Crystal & Case & Method & Remark & Result \\
\hline
α-cristobalite SiO$_{2}$(101) surface with 4.9 single silanol groups per nm² & surface O atom (bonded to Si, and to O of the adsorbate; 2.3 Å below the adsorbate-free surface's top heavy atom) beside adsorbed atomic O, coverage 0.61 × 10¹⁴ cm⁻² & r2SCAN+rVV10 & at best metastable, as a reacted form is lower; a bond of the surface opens & O-Si bond distance 1.65 Å; O–O(adsorbate) bond length 1.49 Å \\
hydrogen-passivated Si(100)-2×1 surface with a single H on every dimer atom & O atom (bonded to 2 Si of the surface; accepting an H bond from O) of reacted H2O2 (split into O (on Si) and H2O (with no bond to the surface)), coverage 0.85 × 10¹⁴ cm⁻² & r2SCAN+rVV10 & other products may be lower & O–Si(surf) bond length 1.67 Å; hydrogen-bond distance to the H of the donor O–H group 1.96 Å; vertical distance above the highest heavy atom of the adsorbate-free surface 0.7 Å \\
OH/4H-SiC(0001) (1 OH on every top-layer Si) & surface O atom (bonded to Si; accepting an H bond from N, accepting 2 H bonds from O; level with the adsorbate-free surface's top heavy atom) beside reacted Zr(NMe2)4 (turned into C8H26N4Zr (with H2 from the slab, on O)), coverage 1.02 × 10¹⁴ cm⁻² & r2SCAN+rVV10 & an idealized termination; other products may be lower & O-Si bond distance 1.60 Å; shortest H···acceptor distance among hydrogen bonds accepted from O 1.82 Å; hydrogen-bond distance to the H of the donor N–H group 1.65 Å \\